Q: What does derived from HSE06, and from the study of a defect (r²SCAN, against HSE06's band edges, with one trapped carrier's self-interaction removed) give for Be on Al's site in Na4Ag4GaAl7O16 [P1]?
A: The impurity acceptor level depth, measured from the closest band edge is 1.55 eV.